rev-vdW-DF2 predicts that CCHCHCHCC* → CCHCHCHC* + C* on Rh(100) has a C···C distance in the TS, breaking bond of 1.89 Å, a ν‡ (magnitude of the imaginary frequency, fixed slab) of 392 cm^-1, a net atomic Bader charges summed over the adsorbate in the transition state of -0.99 e and a zero-point vibrational energy correction to the forward reaction barrier of -0.06 eV.